DFT results

With HSE, we obtain for interstitial Al in wurtzite AlN [P63mc] (charge 0, spin 1/2, about Cs symmetry, nucleus: Al with 4 N at 1.89 to 2.12 Å and 1 Al at 2.48 Å, 3.0 Å from the atom with the most spin, mean of 2 alike) (remark: the isotropic part lacks core polarization) a principal ²⁷Al hyperfine value (smallest in size) of 24.6 MHz, a principal ²⁷Al hyperfine value (middle in size) of 24.7 MHz and a principal ²⁷Al hyperfine value (largest in size) of 50.4 MHz.
With HSE, we obtain for interstitial Cu in α-Al2O3 [R-3c] (charge +3, spin 1, about S6 symmetry, nucleus: Al with 6 O at 1.81 to 2.12 Å, 3.73 Å from the atom with the most spin, mean of 6 alike) (remark: the isotropic part lacks core polarization) a principal ²⁷Al hyperfine value (smallest in size) of -0.78 MHz, a principal ²⁷Al hyperfine value (middle in size) of 0.85 MHz and a principal ²⁷Al hyperfine value (largest in size) of -0.86 MHz.